DFT results

Compound & Symmetry & Theory & E(VB) − E(VB−1) [eV] \\
\hline
Fr1 H2 P1 & Pmmn & r²SCAN+rVV10 & 0.00 \\
C$_{24}$H$_{30}$Dy$_2$O$_{18}$P$_6$ & P$\bar{1}$ & r²SCAN+rVV10 & 0.19 \\
Ca3CrN4 & Pnma & r2SCAN & 0.00 \\
thallium indium aluminum selenide (Tl$_2$InAlSe$_4$) & C2 & r²SCAN+rVV10 & 0.34 \\
intermetallic Hf$_2$Pt$_2$InBi & I$\bar{4}$2d & r2SCAN & 0.00 \\
silver indium tin bromide (AgInSn$_2$Br$_6$) & R3 & r²SCAN+rVV10 & 0.67 \\
La3BiTe6 & Cmc21 & r²SCAN+rVV10 & 0.20 \\
Ba2 Ca1 O15 Sr2 Ti5 & Pm & r2SCAN & 0.04 \\
rubidium platinum protactinium selenide (RbPtPaSe$_3$) & Cmcm & r²SCAN+rVV10 & 0.03 \\
Ac1 Li1 O5 Te1 & C2/c & r2SCAN & 0.11 \\
C$_5$H$_6$N$_2$O$_4$ & P$\bar{1}$ & r²SCAN+rVV10 & 0.23 \\
Ca1 O1 Se1 Zn1 & Pca2$_1$ & r2SCAN & 0.07 \\
F1 H2 Mg1 Rb1 & P4/mmm & r2SCAN & 2.06 \\
FrTl3Cl4 & Cmmm & r²SCAN+rVV10 & 0.26 \\
lithium thallium niobium sulfide (LiTl$_2$NbS$_4$) & Fddd & r²SCAN+rVV10 & 0.14 \\
K2SiH2F4 & C2/m & r2SCAN & 0.40 \\